Calculated properties

PBEsol run on tetragonal Na4H3F (110) in P4/mmm, thickness t = 4.7 Å finished: film thickness (nucleus to nucleus) = 2.446 Å, smallest interatomic separation = 2.302 Å
PBEsol run on monoclinic Si5C2Ge3 (010) in Cm, thickness t = 5.3 Å (remark: doubtful: the cell's symmetry or starting geometry may have kept it from a lower structure) finished: film thickness (nucleus to nucleus) = 4.749 Å
PBE run on cubic SrH2 (311) in Fm-3m, thickness t = 10.6 Å finished: film thickness (nucleus to nucleus) = 9.592 Å, smallest interatomic separation = 2.305 Å
PBEsol run on cubic Ca2OsH6 (111) in Fm-3m, thickness t = 4.1 Å finished: film thickness (nucleus to nucleus) = 2.054 Å, smallest interatomic separation = 1.722 Å
PBE run on cubic MnTe2 (001) in Pa-3, thickness t = 10.1 Å finished: film thickness (nucleus to nucleus) = 8.600 Å
PBEsol run on rutile-type MgH2 (100), thickness t = 15.6 Å finished: film thickness (nucleus to nucleus) = 15.47 Å, smallest interatomic separation = 1.883 Å
r2SCAN run on rhombohedral GaAs (0001) in R-3m, thickness t = 6.7 Å (remark: doubtful) finished: film thickness (nucleus to nucleus) = 5.337 Å, smallest interatomic separation = 2.371 Å
PBEsol run on rhombohedral CsRbH2 (11-20) in R-3m, thickness t = 4.3 Å finished: film thickness (nucleus to nucleus) = 2.309 Å, smallest interatomic separation = 2.706 Å
PBE run on δ-TiH2 (111), thickness t = 15.3 Å finished: film thickness (nucleus to nucleus) = 14.53 Å, smallest interatomic separation = 1.893 Å
PBEsol run on cubic CoCuAl (110) in F-43m, thickness t = 9.7 Å (remark: doubtful) finished: film thickness (nucleus to nucleus) = 8.569 Å
PBE run on gamma-ZrH (101), thickness t = 5.4 Å finished: film thickness (nucleus to nucleus) = 4.386 Å, smallest interatomic separation = 2.012 Å
r2SCAN run on tetragonal Li4NH (001) in I4_1/a, thickness t = 4.9 Å finished: film thickness (nucleus to nucleus) = 4.099 Å